Calculated properties

CaCdPH [P63mc] by r2SCAN → volume 19.1 Å^3/atom
In<sub>3</sub>BP<sub>4</sub> [Imm2], under biaxial strain of -1.2% in the (001) plane by r2SCAN → a 3.779 angstrom, length of lattice vector b 11.81 angstrom, unit-cell edge length c 8.109 angstrom, density 4.398 g/cm^3, average nearest-neighbor distance ⟨d<sub>NN</sub>⟩ 2.290 angstrom, distance from phosphorus to the closest atom in its first coordination shell 1.788 angstrom
Mg<sub>2</sub>Zn<sub>4</sub>Se<sub>5</sub>Te [Cm] by LDA → CBM effective mass 0.10 m_e
Cu2TiS3 [Cc] by PBEsol → average nearest-neighbor distance at the 4-coordinate Ti site 2.290 angstrom
MgCu<sub>2</sub>GeSe<sub>4</sub> [I-4], cell parameters taken from MgCu<sub>2</sub>SnSe<sub>4</sub> by r2SCAN → theoretical lowest direct bandgap 0.344 eV
SeOCl2 [P21/m] by PBEsol+D3(BJ) → theoretical energy gap 2.84 eV
HfFeH [Pmma] by PBEsol → min. optical phonon freq. at Γ (imag. as negative) 102.4 cm-1
RbPbBi [P63mc] by r2SCAN → elastic stiffness coefficient c<sub>33</sub> 26.48 GPa, elastic stiffness coefficient c<sub>44</sub> 12.11 GPa, Poisson's ratio ν<sub>H</sub> in the Hill approximation 0.268, longitudinal wave speed c<sub>L</sub> in a polycrystal 2.249 km s⁻¹, shear sound speed (polycrystalline) 1.267 km s⁻¹, Debye temperature from elastic constants 120.1 K